| Compound | System | Functional | Remark | Result |
|---|---|---|---|---|
| monoclinic P21/c HfO₂ co-doped with Ca (3.12%) and Nb (6.25%) on the cation sublattice | cell and ions relaxed to zero stress, single Hf₂₉Nb₂CaO₆₄ SQS cell | r2SCAN+rVV10 | not checked against measurements | energy above the polar orthorhombic phase (Pca2_1) -40.6 meV per formula unit |
| amorphous GaZnO_x (Ga/Zn = 2/1) | O atom (bonded to 2 Ga and 1 Zn; 2.77 Å from the defect) at interstitial H (charge -1; as a hydroxyl; nearest metals Ga at 2.4 Å, Zn at 2.7 Å, Ga at 2.8 Å, Ga at 3.0 Å and Ga at 3.0 Å) | HSE06 on r2SCAN geometries | such values missed their lab check; a learned potential made the glass; metals trap two of the electrons | ¹⁷O quadrupolar coupling constant C_Q 3.66 MHz |